DFT results

Within vdW-DF, CrTi2HfN4 (R3m) (pressurized to 8 GPa) is found to have an average DOS within approximately ±0.2 eV of the Fermi level of 0.318 states/eV per atom, a spin polarisation near the Fermi level of -24.25 % and a largest local spin magnetic moment μ_spin of 2.128 μB.
Within TASK, Pt3AgCu4 (P2/m) is found to have an average DOS within approximately ±0.2 eV of the Fermi level of 0.351 states/eV per atom.